When Cd3AgPS6 (Cc, monoclinic) is calculated with r²SCAN shifted to the HSE06 gap, the real part of the refractive index for E ∥ b at 589 nm is 2.45, the refractive index (589 nm, 4° from c) is 2.45 and the 589 nm index of refraction with vibration direction approximately normal to (100) is 2.46.